At the PBEsol level, Si₃Ge₂Sn [I4̄m2, #119] (+2.4% uniaxial strain along [001], other dimensions held) shows a total energy per atom referenced to zero strain of 4.774 meV per atom and an axial stress under uniaxial loading (tensile positive) of 2.845 GPa.
At the r2SCAN level, PbSnSSe [R3m, #160] (+0.8% biaxial strain in the (0001) plane) shows a total energy per atom referenced to zero strain of 0.667 meV per atom and a half-trace of the in-plane stress tensor (compression negative) of 0.535 GPa.
At the PBEsol level, Ca₂VAsO₇ [Cm, #8] (+1% uniaxial strain along [100], other dimensions held) shows a total energy per atom referenced to zero strain of 0.639 meV per atom and an axial stress under uniaxial loading (tensile positive) of 1.403 GPa.
According to PBEsol, Li₂CdSiSe₄ [I4̄, #82] (-2.4% uniaxial strain along [100], other dimensions held) has a total energy per atom referenced to zero strain of 2.125 meV per atom and an axial stress under uniaxial loading (tensile positive) of -1.204 GPa.
At the r2SCAN level, β-Ge₃N₄ [P6₃/m, #176] (-1% biaxial strain in the (10-10) plane) shows a total energy per atom referenced to zero strain of 2.878 meV per atom and a half-trace of the in-plane stress tensor (compression negative) of -3.774 GPa.
According to PET-OMAD-S+D3(BJ) (machine-learned potential), kesterite Cu2ZnSnSe4 [I-4] (+4.5% shear strain between [110] and [001]) has a total energy per atom referenced to zero strain of 4.777 meV per atom and a τ_shear of 1.559 GPa.
According to r2SCAN, wurtzite BP (-3.6% uniaxial strain along [0001], other dimensions held) has a total energy per atom referenced to zero strain of 24.31 meV per atom and an axial stress under uniaxial loading (tensile positive) of -19.22 GPa.
At the r2SCAN level, Ga₅AlP₂As₄ [R3, #146] (+2.4% uniaxial strain along [1-100]) shows a total energy per atom referenced to zero strain of 4.923 meV per atom and an axial stress under uniaxial loading (tensile positive) of 2.956 GPa.